Simulation summary

When Zr3Zn3N [Fd-3m] is calculated with r2SCAN, the atomic volume is 16 Å³ per atom.